With r2SCAN+rVV10, we obtain for GaN(10-10) whose top Ga and N atoms each bear one F and one H respectively, after adsorbing 4.1 HF per nm² (surface unit cell of 0.99 nm²) (remark: a rebuilt layer, which a real surface needn't reach) an average Bader charge on added H atoms coordinated to 1 N of 0.41 e and a mean H-N bond length for added hydrogen bonded to 1 N of 1.022 Å.